Calculated properties

When tetragonal Sn(110) deposited on orthorhombic BaBr2(001) is calculated with r²SCAN+rVV10 (remark: this method failed a lab check: work of separation), the work of separation is 0.35 J/m².

We ran r²SCAN+rVV10 on Pt3Sn(111) deposited on orthorhombic perovskite-structured LaScO3(001) (remark: this method failed a lab check: a work of adhesion's change between two substrates) and found that its work of separation is 1.30 J/m², its work of adhesion (at most twice the metal's surface energy) is 1.30 J/m² and its contact angle is 104 degrees.

When cubic AlSb(110) deposited on orthorhombic BaPdS2(110) is calculated with r²SCAN+rVV10, the work of separation is 0.62 J/m², the shortest distance across is 2.36 Å and the interface dipole is 1.97 eV.

When Rh(001) deposited on Pb-terminated tetragonal perovskite-structured PbTiO3(100) is calculated with r²SCAN+rVV10 (remark: this method failed a lab check: a work of adhesion's change between two substrates), the work of separation is 1.36 J/m², the work of adhesion (at most twice the metal's surface energy) is 1.36 J/m² and the contact angle is 124 degrees.

When cubic TiRu(111) deposited on cubic ThN(100) is calculated with r²SCAN+rVV10, the work of separation is 3.35 J/m², the shortest distance across is 2.13 Å and the contact potential is 1.85 eV.

We ran r²SCAN+rVV10 on cubic ScSb(100) deposited on orthorhombic ZnAs(001) (remark: this method failed a lab check: work of separation) and found that its work of separation is 0.65 J/m².

We ran r²SCAN+rVV10 on Fd-3m LaRu2(111) on R3m MoS2(0001) (remark: this method failed a lab check: work of separation) and found that its work of separation is 1.33 J/m².

When Ru(0001) deposited on HfO2(110) (polar orthorhombic hafnia type) is calculated with r²SCAN+rVV10 (remark: this method failed a lab check: a work of adhesion's change between two substrates), the work of separation is 1.99 J/m², the work of adhesion (at most twice the metal's surface energy) is 1.99 J/m² and the contact angle is 113 degrees.

When orthorhombic Ta3S2(010) deposited on hexagonal NbSi2(10-10) is calculated with r²SCAN+rVV10, the work of separation is 1.33 J/m², the shortest distance across is 2.30 Å and the contact potential is 1.34 eV.

When Sn(100) deposited on rutile-structured ZnF2(100) is calculated with r²SCAN+rVV10 (remark: this method failed a lab check: a work of adhesion's change between two substrates), the work of separation is 0.27 J/m², the work of adhesion (at most twice the metal's surface energy) is 0.27 J/m² and the contact angle is 123 degrees.

We ran r²SCAN+rVV10 on Sb(0001) deposited on ZrO2(111) (baddeleyite type) (remark: this method failed a lab check: a work of adhesion's change between two substrates) and found that its work of separation is 0.32 J/m² and its work of adhesion (at most twice the metal's surface energy) is 0.32 J/m².

When orthorhombic Mo2C(101) deposited on rhombohedral BaNiF6(11-20) is calculated with r²SCAN+rVV10 (remark: this method failed a lab check: work of separation), the work of separation is 3.17 J/m².

We ran r²SCAN+rVV10 on tetragonal BaO2(001) deposited on monoclinic Ta2O5(110) and found that its work of separation is 0.93 J/m², its shortest distance across is 2.04 Å and its interface dipole is -1.61 eV.

We ran r²SCAN+rVV10 on orthorhombic FeB(110) deposited on orthorhombic Ba3P4(110) (remark: this method failed a lab check: work of separation) and found that its work of separation is 1.73 J/m².

We ran r²SCAN+rVV10 on cubic SmRh(110) deposited on cubic NiO(100) (remark: this method failed a lab check: work of separation) and found that its work of separation is 2.16 J/m².

We ran r²SCAN+rVV10 on trigonal Ta2N(10-10) deposited on orthorhombic BiVO4(010) (remark: this method failed a lab check: work of separation) and found that its work of separation is 2.68 J/m².